[DFT (r2SCAN)] LiCa4B3N6 (space group Im-3m): formation energy from the elements = -1.34 eV/atom
[DFT (r2SCAN)] CeInNSe2 (space group P4/nmm): magnetization M = 0.00 μB per atom